First-principles data

AuO2Sb [R-3m], lattice parameters set to InSbO2 values; HSE06 hybrid DFT; density of states within about 0.2 eV of the Fermi energy: 0.441 states/eV per atom; Fermi-surface average of vF: 4.498 10⁵ m/s
Na3AlF6 [I4/mmm], at 5 GPa; HSE06 hybrid DFT; relative change in volume ΔV/V0: -9.668 %
Hf2PtS2Se4 [Cm], +2% uniaxial strain parallel to [001]; HSE06+D3(BJ); average electron effective mass: 1.45 m₀
W2ReSSe5 [Cm]; rev-vdW-DF2; E_f: -0.46 eV atom⁻¹
AgF4Ni [P21/c], AFM ↑↓↑↓; GGA-PBEsol; average nearest-neighbor distance: 1.953 angstrom
HfRh5Y4 [P4/mmm], +1.5% uniaxial strain parallel to [001]; DFT-LDA; density of states within about 0.2 eV of the Fermi energy: 0.485 states/eV per atom
Ge3Mo5 [I4/mcm], -0.75% uniaxial strain parallel to [001]; HISS; density of states within about 0.4 eV of the Fermi energy: 0.464 states/eV per atom
ζ-dimanganese nitride [Pbcn]; GGA-PBEsol; V/N: 9.2 Å3/atom
BiO3Ti [R-3c]; vdW-DF-C09; density of states within about 0.2 eV of the Fermi energy: 0.436 states/eV per atom
HgPbS2 [P4/mmm]; DFT-LDA; K0: 73 GPa
I5In4Na [R-3m]; HSE06 hybrid DFT; mass per unit volume: 4.446 g/cm³; average nearest-neighbor distance: 3.447 angstrom; unit cell dimension a: 4.875 angstrom; mean bond length between the Na site and its 6 nearest neighbours: 3.319 angstrom
AlAsB5P5 [P3m1]; DFT-LDA (remark: doubtful: it includes the strain energy of another functional's geometry); E_f: -0.24 eV atom⁻¹
F6NNiO2 [Cmmm], lattice parameters set to PtNO2F6 values; rev-vdW-DF2; spin polarisation in the vicinity of the Fermi level: -83.26 %; maximum atom-resolved spin moment: 0.350 Bohr magnetons
ordered In2S0.5Te2.5 [C2/m]; HSE06 hybrid DFT (remark: doubtful: this method may have relaxed the cell to another structure than the given one); density of states within about 0.2 eV of the Fermi energy: 0.083 states/eV per atom
Rb2TeSeS4 [P1], +2.4% uniaxial strain along [001], other dimensions held; r2SCAN meta-GGA; strain energy: 1.187 meV/atom; uniaxial stress σ (positive in tension): 0.471 GPa
YBiO2Se [Cmcm], +2.4% biaxial strain in the (100) plane, other dimensions held; TASK; computed lowest direct band-gap energy E_dir: 2.832 eV
FeV2S4 [C2/m]; GGA-PBEsol; computed energy band gap: 0.00 eV
antiperovskite InNSc3, under 1.5 GPa; HSEsol; density of states within about 0.2 eV of the Fermi energy: 0.378 states/eV per atom
GePbTe6 [P4/mmm]; HSE06 hybrid DFT (remark: doubtful: it includes the strain energy of another functional's geometry); E_f: 0.00 eV atom⁻¹
C8CrTa4WZr2 [P-1], -3% (001) biaxial strain; GGA-PBEsol; density of states within about 0.4 eV of the Fermi energy: 0.334 states/eV per atom; spin polarisation in the vicinity of the Fermi level: -2.16 %; maximum atom-resolved spin moment: 1.442 Bohr magnetons; strain energy: 42.29 meV/atom; half-trace of the in-plane stress tensor (compression negative): -21.27 GPa
NiRu3 [Imm2]; DFT-LDA (remark: doubtful: it includes the strain energy of another functional's geometry); E_f: 0.13 eV atom⁻¹
Pd2Zn3 [P-3m1], +3% (0001) biaxial strain; SCAN; density of states within about 0.2 eV of the Fermi energy: 0.347 states/eV per atom
AsCsCu [C2/m]; PET-OMAD-S (machine-learned potential); V/N: 29.8 Å3/atom
O8Si3Sr2 [C2/m]; MACE-MPA-0 (machine-learned potential); E_f: -2.91 eV atom⁻¹